## CH$_3$N(CH$_3$)CH$_2$CN(CH)CH$_3$ on the mixed aluminum/cobalt-terminated CoAl (110) surface
rev-vdW-DF2 results
shortest C-Co distance (adsorbate C, surface Co): 1.81 Å
shortest N-Al distance (adsorbate N, surface Al): 2.22 Å
maximum C-N bond length within the adsorbate: 1.49 Å
C–C bond distance in the adsorbate: 1.52 Å

## amorphous InGaZnO4 of low density (5.24 g/cm³), O atom (bonded to 2 In, 1 Ga and 1 Zn at 1.89 to 2.31 Å), defect-free, quenched sample 7
LAK on r²SCAN geometries results
remark: such values missed their lab check; a learned potential made the glass; the sign means little, as η is near 1
C_Q(¹⁷O): -1.92 MHz

## an isolated pair of neutral Pd and La atoms, lowest electronic state found, head-on collision, by centre-of-mass energy
scalar-relativistic CCSD(T) results
remark: not checked against measurements
closest-approach distance at 1000 eV: 0.724 Å

## the reaction Al(C2H5)3* → Al(C2H5)2* + C2H5* on Al-terminated RuAl(100) precovered with 15.8 O per nm², 1.07 nm² cell
harmonic transition-state theory on optB88-vdW//rev-vdW-DF2 results
remark: the same calculation in rev-vdW-DF2 missed its lab check on clean surfaces' barriers; the surface itself rearranges; an adsorbed state may be short-lived; it may split as it lands; may include a further rebuilding of the surface; may be too fast, as any rise to the separated fragments isn't counted
log10 of the forward rate constant in s⁻¹ at 200 °C: 11.4
log10 of the forward rate constant in s⁻¹ at 300 °C: 11.6
log10 of the forward rate constant in s⁻¹ at 400 °C: 11.7

## a-HfO$_2$ on a-SiO$_2$, interstitial H (charge +1; 2.3 Å into the amorphous SiO2 from the interface; nearest its centre are H at 0.0 Å, O at 1.0 Å and Si at 2.3 Å) in a stack
PBEsol on HSE06 geometries results
remark: atoms' shifts narrowly missed their lab check; one small model of the interface; includes a wider rearrangement of the stack; atoms move off their sites
defect-induced O 1s BE shift in the initial-state approximation (one atom, 3.1 Å from the defect center): 0.50 eV
defect-induced Si 2p BE shift in the initial-state approximation (one atom, 3.1 Å from the defect center): 0.38 eV
defect-induced O 1s BE shift in the initial-state approximation (one atom, 3.2 Å from the defect center): 0.60 eV
initial-state O 1s BE shift due to the defect for the atom with the lower of 2 distinct values 3.4 Å from its center: 0.27 eV
defect-induced O 1s core-level binding energy shift (initial-state approximation, single atom at 3.4 Å from the defect centre, higher-valued of 2 groups there): 0.46 eV
defect-induced O 1s BE shift in the initial-state approximation (one atom, 3.5 Å from the defect center): 0.46 eV

## hydroxylated (-111) surface of monoclinic ZrO$_2$, with 4.5 bridging OH groups per nm², reaction [C4H8O]H* + HfCl4 → [C4H8O]HfCl3* + HCl at a full inhibitor layer of butanal (bound by butanal + H* → C4H9O*; 3.0 per nm²), less one molecule per cell,, 1.33 nm² slab cell, gas phase at 10 Pa
transition-state theory on r²SCAN+rVV10 results
remark: not checked against measurements; an unconfirmed saddle; with estimated vibrations
log10 of the forward prefactor in s⁻¹ at 250 °C, with the adsorbed state as the initial state: 13.1
lg(k/s⁻¹) for the reaction starting from the adsorbed state, 250 °C: -10.1

## gas-phase dissociative ionization e⁻ + disilazane → SiH3NHSiH2⁺ + H + 2 e⁻
PBE0-D3(BJ)//ωB97X-D3(BJ) results
remark: not checked against measurements
thermodynamic threshold energy at 0 K: 10.37 eV

## (110)-oriented Si surface capped with H atoms, reaction GaCH3(g) + H* → GaH(CH3)* (insertion in a surface bond) at a surface Si atom, 1.25 nm² supercell
r²SCAN+rVV10 results
TS bond length of the new Ga-Si bond: 2.36 Å
TS bond length of the new Ga-H bond: 1.83 Å
TS bond length of the scissile Si-H bond: 1.84 Å

## XeF$_2$ on clean Ru(0001), coverage 0.99 per nm², reacted: split into Xe (on Ru) and 2 × F (on Ru), 2 Xe-F bonds opened
rev-vdW-DF2 results
remark: the same calculation in r2SCAN+rVV10 missed its lab check
adsorption energy with surface reaction, referenced to the gas-phase molecule (exothermic negative): -4.85 eV

## reaction Ni(EtCp)* → Ni(cyclo[C(CHCH3)CHCHCHCH])* + H* on Ni(111)
rev-vdW-DF2 results
C-H separation at the saddle point for the dissociating bond: 1.53 Å
imaginary frequency of the transition state (magnitude, rigid slab): 880 cm-1
net adsorbate charge at the transition state from Bader analysis: 0.00 e
ΔE$_{ZPE}$‡ for the forward reaction: -0.17 eV

## single Sn atom on freestanding 1H-WSe$_2$ monolayer with one Se vacancy in the top Se layer, as adsorbed, incident from above
r²SCAN+rVV10 results
Sn Bader charge: 0.36 e
m$_{Hirshfeld}$(Sn): 0.32 μB
total magnetization: 2 μB
d$_{min}$(Sn–W): 2.96 Å

## the Σ3 (77-8)/(-1-14)[1-10] asymmetric tilt grain boundary in bcc W
RPBE results
remark: the same calculation in r2SCAN missed its lab check
grain boundary energy: 1.126 J/m^2

## CH$_2$CHC* → CHCHC* + H* on Co(0001)
optB88-vdW//rev-vdW-DF2 results
remark: not checked against measurements
surface reaction energy ΔE, each adsorbate in its own cell: -0.01 eV

## a-Si$_3$N$_4$ slab terminated by NH$_2$ (4.3 nm⁻²) and NH (4.3 nm⁻²), reaction [C2H3O2]* + Mo(CO)6 → [C2H3O2]Mo(CO)5* + CO at a full inhibitor layer of acetic acid (bound by AcOH + NH2* → C2H3O2* + NH3; 4.3 per nm²), less one molecule per cell,, 1.16 nm² slab cell, gas phase at 10 Pa
transition-state theory on rev-vdW-DF2//r²SCAN+rVV10 results
remark: not checked against measurements; its edge-sharing tetrahedra may be unusually reactive; one patch of a glass that a learned potential made; the slab has a lower form; with estimated vibrations
k$_B$ T² d ln k/dT for the reaction from the adsorbed state at 250 °C: 1.16 eV
lg(k/s⁻¹) for the reaction starting from the adsorbed state, 250 °C: 1.7
log10(k$_{rev}$/s⁻¹) at 250 °C: 7.5
log10 γ (γ = reaction probability per collision) at 250 °C: -11.4

## free-standing 1T-HfSe$_2$ monolayer with Re at the Hf site
rev-vdW-DF2 results
thermodynamically stable charge state with the Fermi level at mid-gap: 0.00 e

## gas-phase reaction Zr(N(CH3)2)4 + SiH(NH2)3 → ZrH(N(CH3)2)3 + Si(NH2)3(N(CH3)2), second reactant: a molecular model of a hydride on nitride; surface modeled: silicon nitride
ωB97M-V//ωB97X-D3(BJ) results
remark: another of the model's groups binds in the highest saddle, which may lie too low
κ$_{Eckart}$ (highest TS, 100 °C): 1
κ$_{Eckart}$ (highest TS, 200 °C): 1
κ$_{Eckart}$ (highest TS, 300 °C): 1
κ$_{Eckart}$ (highest TS, 400 °C): 1